Calculated properties

* reaction Cu(acac)2* → Cu(acac)* + acac* on Al-terminated θ-CuAl2(001) precovered with 5.5 CH3 per nm², 1.83 nm² cell, acac: acetylacetonate: RPBE//rev-vdW-DF2 (remark: the saddle has no imaginary mode on a rigid slab; the surface itself rearranges; the layer rearranges into a higher form than its reference, and a lower one may exist; the clean surface's value is doubtful; it binds differently on the clean surface) energy of the transition state less that on the clean surface, both relative to the gas 2.65 eV
* reaction SiI* + H* → HI* + Si* on Si-terminated tetragonal MoSi2(112) precovered with 7.3 Si per nm², surface cell area 1.24 nm²: r2SCAN+rVV10//rev-vdW-DF2 (remark: the same calculation in rev-vdW-DF2 missed its lab check on clean surfaces' barriers; the search may have missed a lower arrangement of the layer; only an estimate, as no saddle converged; the clean surface's value is doubtful) energy of the transition state less that on the clean surface, both relative to the gas 1.37 eV